Computed values

When In2 Se5 Tl4 in P2_1/c is calculated with HSE06+D3, the K_HSE06 is 29 GPa, the HSE06 shear modulus G is 11 GPa, the elastic modulus E at the HSE06 level is 30 GPa, the mean sound velocity v_m is 1.34 km/s and the minimum shear modulus is 4.9 GPa. We ran DFT-r2SCAN on Bi1 In1 O3(11-1) surface in C2/c (remark: perhaps lowered by a distortion) and found that its surface formation energy is 0.95 J/m^2. We ran r2SCAN+rVV10 on Ag1 O5 P1 Ru1 in C2/m and found that its heat of formation is -1.48 eV/atom. When CaAc2AgAs3 in R3m is calculated with r2SCAN+rVV10, the calculated band-gap energy is 0.67 eV. When BaFe2TiO6 in R-3m is calculated with r2SCAN+U, the magnetization M is 0.00 Bohr magnetons per atom. We ran DFT-r2SCAN on N5 U3 in P2_1/c and found that its maximum local magnetic moment is 0.91 μB, its net magnetization is 0.31 T and its E(lowest non-FM order) − E(FM) is 5 meV per magnetic atom. When B1 Fe1 Se3 in Pmm2 is calculated with r2SCAN+rVV10, the heat of formation is -0.11 eV/atom. When InOsO4 in P21/c is calculated with DFT-r2SCAN (remark: not an altermagnet), the current spin polarization P (maximized over direction) is 0.00 %, the maximal altermagnetic spin-splitting energy is 0.00 eV and the avg. altermagnetic splitting ΔE_avg is 0.000 eV. When C3 Ti1 V2 in C2/m is calculated with DFT-PBEsol, the logarithmic average phonon frequency ω_log is 37.4 meV, the clean-limit London penetration depth is 55 nm, the clean-limit coherence length is 56 nm, the spread of SC gap Δ(k) over the FS is 58 % and the λ_ep⟨(ħω)²⟩ is 1357 meV². When Be1 Ga2 Ge1 N4 in P3m1 is calculated with DFT-r2SCAN, the V/N is 10.6 Å3/atom. When Ca5 Mn8 O24 Sr3(010) surface in Pmc2_1 is calculated with r2SCAN+U, the VBM depth below vacuum is 6.37 eV. When Al11 Fe1 Mn3 in P1 (double counting: fixed, bands: r2scan, kelvin: 600) is calculated with r2SCAN+DMFT at 600 K with a fixed double counting, paramagnetic, the calculated paramagnetic-phase band gap from dynamical mean-field theory is 0.0 eV, the long-lived local magnetic moment (DMFT) is 1.40 μB and the largest equal-time local moment ⟨m_z²⟩^(1/2) from dynamical mean-field theory (DMFT) is 2.26 μB. When Be13 C5 N2(001) surface in I-4m2 is calculated with DFT-r2SCAN, the surface formation energy is 1.76 J/m^2. We ran DFT-r2SCAN on Ga1 Sn1 Ti1 in P1 and found that its density is 6.17 g/cm³, its energy relative to competing phases is 118 meV per atom, its E_coh is 3.85 eV/atom and its N(E_F) is 0.46 per eV per atom. When Ba7 Bi5 Lu3 O24 in P2_1/m is calculated with DFT-r2SCAN, the heat of formation is -2.37 eV/atom. We ran r2SCAN+rVV10 on Be1 N2 Ti1 in P-4m2 and found that its V/N is 9.9 Å3/atom. We ran DFT-r2SCAN on Al2 Fe1 Pd1 in P4/mmm and found that its maximum local magnetic moment is 1.38 μB, its net magnetization is 0.00 T, its magnitude of the spin polarization at the Fermi level is 0.00 % and its E(lowest non-FM order) − E(FM) is -67 meV per magnetic atom. We ran the RPA on formation and cohesion (on r2SCAN's orbitals) on chalcopyrite AgAlTe2 and found that its RPA energy of formation ΔE_f is -0.48 eV/atom and its atomisation energy per atom within the random phase approximation (RPA) is 3.08 eV/atom. When Ge3 Ni1 in P-3m1 is calculated with DFT-r2SCAN, the heat of formation is -0.07 eV/atom. We ran DFT-r2SCAN on F6 Sr1 Te1 in P2_1/c and found that its V/N is 15.6 Å3/atom. When F15 Fe1 Mn2 Re2 in Cc is calculated with r2SCAN+U, the calculated lowest direct bandgap is 1.47 eV. We ran DFT-HSE06 on Al3 F20 Li6 Ta1 in Cmm2 and found that its calculated band-gap energy is 4.02 eV. When Br1 Gd1 I1 in P6_3mc is calculated with DFT-HSE06, the calculated lowest direct bandgap is 1.74 eV. We ran DFT-r2SCAN on Cu5 La1 Si1 in Cmcm and found that its heat of formation is -0.21 eV/atom.